Computed values

formula; symmetry; system; theory; result
B2 VRu; Pm-3m; +1.2% uniaxial strain along [111]; CHGNet 0.3.0 (machine-learned potential); "E_strain 0.564 meV per atom; uniaxial stress (tension positive) 0.874 GPa"
MnTeS₂; R-3m, rhombohedral; +2% biaxial strain in the (0001) plane, other dimensions held; GGA-PBEsol; "E_strain 8.252 meV per atom; average of the two in-plane principal stresses (tension taken as positive) 3.302 GPa"
Tl₄SnSe₈; R3m, rhombohedral; -2.25% uniaxial strain along [0001], other dimensions held; r²SCAN; "E_strain 3.172 meV per atom; uniaxial stress (tension positive) -1.505 GPa"
Hf₃ZrPd₄Ge₄; Pm, monoclinic; +1% biaxial strain in the (001) plane, other dimensions held; PBE0; "E_strain 3.876 meV per atom; average of the two in-plane principal stresses (tension taken as positive) 3.594 GPa"